- a single Au adatom on Rh(111) under 1.5% of biaxial compression: GGA-PBEsol nearest Rh neighbor distance at the minimum-energy binding site 2.64 Å, adsorption height at the most stable site, measured from the clean surface's topmost atom 2.15 Å, Bader charge in the most favourable adsorption site -0.14 e, abs(ms) of the adatom from Hirshfeld partitioning, lowest-energy adsorption site 0.00 μB, hcp-hollow energy minus fcc-hollow energy 0.053 eV